Simulation summary

wurtzite ZnO (space group P63mc), Cr on Zn's site, charge +1, spin 3/2, about Cs symmetry, nucleus: Zn with 4 O at 1.96 to 2.04 Å, 3.28 Å from the atom with the most spin, mean of 3 alike / HSE06 (remark: the isotropic part lacks core polarization) / ⁶⁷Zn principal hyperfine coupling constant (smallest in magnitude) 2.00 MHz / intermediate-magnitude principal value of the ⁶⁷Zn hyperfine tensor 2.03 MHz / zinc-67 hyperfine interaction along the principal axis of strongest coupling 2.57 MHz